Formula, Symmetry, Case, Functional, Remark, Result
trigonal Cr1 Re2, P-3m1, -, DFT (PBEsol), -, mean density of states in a window of roughly ±0.2 eV centred on E_F 1.110 states/eV per atom
hexagonal B1 C1 Sc1(11-20), P6_3/mmc, film thickness 8.7 Å, DFT-LDA, -, mean density of states in a window of roughly ±0.2 eV centred on E_F 0.404 states/eV per atom
trigonal Mo1 Si2 W1(10-10), P-3m1, film thickness 8.1 Å, r2SCAN+rVV10, -, mean density of states in a window of roughly ±0.2 eV centred on E_F 0.618 states/eV per atom
orthorhombic Ge1 Pt2 Si1(100), Pmn2_1, film thickness 3.6 Å, DFT-LDA, -, mean density of states in a window of roughly ±0.2 eV centred on E_F 0.507 states/eV per atom
orthorhombic Al2 Mo1(010), Cmmm, film thickness 12.1 Å, r2SCAN meta-GGA, -, mean density of states in a window of roughly ±0.2 eV centred on E_F 0.814 states/eV per atom
TiW3, C2/m, "(100) surface, 13.4 Å film", DFT-LDA, -, mean density of states in a window of roughly ±0.2 eV centred on E_F 0.877 states/eV per atom
CoAl, -, "(001) film, about 12 Å thick (on the ordered crystal's own axes), with Si for the outermost Al", DFT (PBEsol), -, mean density of states in a window of roughly ±0.2 eV centred on E_F 0.824 states/eV per atom; spin polarization around the Fermi energy -21.45 %; highest spin magnetic moment among all atomic sites 0.458 Bohr magnetons
TaMoCo2, Pmmm, "(110) surface, 4.3 Å film", DFT (PBE), -, mean density of states in a window of roughly ±0.2 eV centred on E_F 1.349 states/eV per atom
orthorhombic Ca2 Sn1 Zn1, Amm2, -, DFT (PBE), -, mean density of states in a window of roughly ±0.2 eV centred on E_F 0.607 states/eV per atom; average Fermi velocity 4.349 10⁵ m/s
orthorhombic Si6 Ta2 W1, C222, -, PW91, -, mean density of states in a window of roughly ±0.2 eV centred on E_F 0.283 states/eV per atom
WGeSi, I4mm, -, DFT (PBE), -, mean density of states in a window of roughly ±0.2 eV centred on E_F 0.158 states/eV per atom; average Fermi velocity 4.998 10⁵ m/s
monoclinic Hf1 S2 Se2 Ti1, Pm, -, DFT-LDA, doubtful, mean density of states in a window of roughly ±0.2 eV centred on E_F 0.160 states/eV per atom